Computed values

NbBr₃F₆ in P1̄ was studied in r2SCAN+rVV10 shifted to the HSE06 gap, where its long-wavelength index of refraction equals 1.79, its ε_inf equals 3.22, its n at 589 nm equals 1.85, its optical anisotropy Δn in the long-wavelength limit equals 0.482, its refractive-index anisotropy at 589 nm equals 0.569 and its Abbe's number equals 17.
MoBiO₄F in P2₁/c was studied in r2SCAN shifted to the HSE06 gap, where its long-wavelength index of refraction equals 2.13, its ε_inf equals 4.53, its n at 589 nm equals 2.20, its optical anisotropy Δn in the long-wavelength limit equals 0.074, its refractive-index anisotropy at 589 nm equals 0.084 and its Abbe's number equals 21.
Within r2SCAN shifted to the HSE06 gap, NASICON-type Ti₄SnP₆O₂₄ is found to have a long-wavelength index of refraction of 1.89, an ε_inf of 3.57, a n at 589 nm of 1.95, an optical anisotropy Δn in the long-wavelength limit of 0.046, a refractive-index anisotropy at 589 nm of 0.056 and an Abbe's number of 19.
BiLiFr₂Br₆ in Fm3̄m was studied in r2SCAN shifted to the HSE06 gap+SOC, where its long-wavelength index of refraction equals 2.05, its ε_inf equals 4.19, its n at 589 nm equals 2.18, its Abbe's number equals 8.7, its optical absorption edge at 1 μm⁻¹ (direct transitions only) equals 3.12 eV and its calculated blueshift of the absorption onset from the bandgap equals 0.38 eV.
Within r2SCAN shifted to the HSE06 gap, RhCoHf₂As₂ in Pm is found to have a long-wavelength index of refraction of 3.90, an ε_inf of 15.2, a n at 589 nm of 4.70, an optical anisotropy Δn in the long-wavelength limit of 0.018, a refractive-index anisotropy at 589 nm of 0.077 and an optical absorption edge at 1 μm⁻¹ (direct transitions only) of 1.55 eV.
Within r2SCAN+rVV10 shifted to the HSE06 gap, CuC₆O₄N₈H₄ in P1̄ is found to have a long-wavelength index of refraction of 1.78, an ε_inf of 3.18, a n at 589 nm of 1.82, an optical anisotropy Δn in the long-wavelength limit of 0.446, a refractive-index anisotropy at 589 nm of 0.481 and an Abbe's number of 29.
UCu₂Cs₂S₄ in C2/m was studied in r2SCAN+rVV10 shifted to the HSE06 gap, where its long-wavelength index of refraction equals 2.39, its ε_inf equals 5.71, its n at 589 nm equals 2.78, its optical anisotropy Δn in the long-wavelength limit equals 0.289, its refractive-index anisotropy at 589 nm equals 0.905 and its optical absorption edge at 1 μm⁻¹ (direct transitions only) equals 2.13 eV.
Within r2SCAN shifted to the HSE06 gap, InCuCsP₆O₁₈ in P1̄ is found to have a long-wavelength index of refraction of 1.52, an ε_inf of 2.31, a n at 589 nm of 1.53, an optical anisotropy Δn in the long-wavelength limit of 0.033, a refractive-index anisotropy at 589 nm of 0.035 and an Abbe's number of 89.